First-principles data

Task: estimate the PBEsol result for monoclinic RuLa₂LiO₆ (#12) (biaxially strained by -3.6% in the (001) plane).
Answer: magnetic moment 0.30 μ_B/atom